Co3Cu2 in Immm, (001) surface, 12.6 Å film
functional: DFT (PBE)
average nearest-neighbor distance ⟨dNN⟩: 2.451 Å
slab thickness between the outermost nuclei: 11.29 Å
minimum interatomic distance: 2.391 Å